SiF₄ + BBr₃ → SiBrF₃ + BBr₂F TS (ligand exchange, gas phase), singlet reaction channel
functional: ωB97X-D3(BJ)
B-F distance (forming bond): 1.56 Å
B–F Mayer bond order (forming bond): 0.66

titanium aluminum nitride (Ti₂AlN) (No. 194), substitutional zinc on the titanium site (Zn(Ti))
functional: r²SCAN
remark: not checked against measurements
Zn impurity formation energy, referenced to bulk Zn and bulk Ti: 2.98 eV

reaction TiCpCl3* → Ti(cyclo[CCHCHCHCH])Cl3* + H* on Al-terminated γ-TiAl(110) precovered with 5.8 C2H5 per nm², 1.37 nm² surface supercell
functional: optB88-vdW//rev-vdW-DF2
remark: the same calculation in rev-vdW-DF2 missed its lab check on clean surfaces' barriers; the surface itself rearranges; may include a further rebuilding of the surface; it binds differently on the clean surface
ΔΔE_TS (covered − clean, each vs. gas phase): 1.91 eV

rutile GeO₂, substitutional gold on the germanium site (Au(Ge)), charge +1, atom: O with 2 Ge at 1.88 to 1.93 Å and 1 Au at 1.97 Å, 2.0 Å from the defect
functional: r2SCAN ΔSCF
remark: such values missed their lab check
O 1s core-level binding energy shift from the defect-free crystal: 0.54 eV
initial-state component of the oxygen 1s XPS chemical shift, referenced to the defect-free host: 1.08 eV
final-state contribution to the O 1s core-level shift relative to the perfect crystal: -0.54 eV

In-Ga-Zn oxide (amorphous, 3:1:1 metal atomic ratio), O atom (of a hydroxyl; neighbours In at 2.18 Å (which has 6 O), In at 2.21 Å (6 O), In at 2.44 Å (6 O); H at 0.994 Å; 0.99 Å from the defect) at interstitial H (charge +1; as a hydroxyl; nearest metals Zn at 2.2 Å, In at 2.4 Å, In at 2.6 Å, Ga at 2.6 Å and In at 2.9 Å), broadening = 1 eV, energy calibrated to expt. ZnO peak
functional: r2SCAN with a full core hole
remark: not checked against measurements; a learned potential made the glass
O K-edge absorption cross section at the 1st of 3 peaks: 0.87 Mb
cross section at the 2nd of 3 maxima in the O K-edge NEXAFS: 1.29 Mb
O K-edge XANES peak cross-section (peak 3 of 3): 0.42 Mb

single platinum atom on the (100) face of silver
functional: transition-state theory on PBEsol with r2SCAN+rVV10's prefactor
remark: the same calculation in r2SCAN+rVV10 missed its lab check on barriers
Γ_hop per path in the easiest direction at 25 °C: 1.1e-07 s⁻¹
Γ_hop per path in the easiest direction at 100 °C: 0.00084 s⁻¹
Γ_hop per path in the easiest direction at 250 °C: 23 s⁻¹
Γ_hop per path in the easiest direction at 400 °C: 6600 s⁻¹

amorphous HfO₂ surface with OH at an areal density of 6.7 nm⁻², Cl atom (bonded to Hf of the surface) of reacted SiH3Cl (split into SiH3 (on O) and Cl (on Hf)), θ = 0.84 nm⁻²
functional: r2SCAN+rVV10
remark: one small patch, and a learned potential made the glass; other products may be lower
length of the Cl-Hf bond to the substrate: 2.53 Å
vertical offset Δz from the highest non-H atom of the pre-adsorption surface: 0.8 Å

magnesium atom replacing sulfur in a free-standing 2H-WS₂ monolayer
functional: rev-vdW-DF2
remark: not checked against measurements
neutral formation energy referenced to hcp Mg and α-S: 3.41 eV